formula, symmetry, system, functional, result, lab value
Ge4Rh4U3, Immm, -, PBEsol, density 12.32 g/cm^3; DOS at EF 1.27 per eV per atom, -
Co2S2Sr, I4/mmm, no spin, r2SCAN, density 5.63 g/cm^3; cohesive energy 4.20 eV per atom; DOS at EF 2.18 per eV per atom, -
BaCd2O8V2, P-3, -, r2SCAN, density 4.06 g/cm^3; decomposition energy ΔEd (compound minus competing phases) 56 meV atom⁻¹; cohesive energy 5.15 eV per atom, -
AgLaMg2, R-3m, -, r2SCAN, density 4.96 g/cm^3; decomposition energy ΔEd (compound minus competing phases) 48 meV atom⁻¹; cohesive energy 2.75 eV per atom; DOS at EF 0.80 per eV per atom, -
O6Pa2SZr, P-3m1, -, r2SCAN+rVV10, density 7.71 g/cm^3; cohesive energy 7.52 eV per atom, -
alpha-B2O3, P3121, no spin, r2SCAN+rVV10, density 2.61 g/cm^3; cohesive energy 6.81 eV per atom, "B2O3 (B2O3-I (hexagonal), P3121): density = 2.56 g/cm³; B2O3 (hexagonal, P3121): cohesive energy = 6.4718 eV per atom (0 K)"
LiSe2Y, R-3m, -, r2SCAN, density 4.54 g/cm^3; decomposition energy ΔEd (compound minus competing phases) -48 meV atom⁻¹; cohesive energy 4.65 eV per atom, -
BiFe2LaO6, Cm, -, r2SCAN, density 7.46 g/cm^3; decomposition energy ΔEd (compound minus competing phases) 22 meV atom⁻¹; cohesive energy 5.37 eV per atom, -
BiInSe3, Pnma, -, r2SCAN+rVV10, density 6.81 g/cm^3; decomposition energy ΔEd (compound minus competing phases) -3 meV atom⁻¹; cohesive energy 3.22 eV per atom, -
Sr2FeHfO6, R-3, -, r2SCAN+U, density 6.67 g/cm^3, -
AlCeNi4, Cmmm, -, r2SCAN, density 7.92 g/cm^3; decomposition energy ΔEd (compound minus competing phases) -14 meV atom⁻¹; cohesive energy 4.82 eV per atom; DOS at EF 1.00 per eV per atom, -
As2FeRbZn, I-4m2, -, r2SCAN+rVV10, density 5.10 g/cm^3; decomposition energy ΔEd (compound minus competing phases) -23 meV atom⁻¹; cohesive energy 3.14 eV per atom, -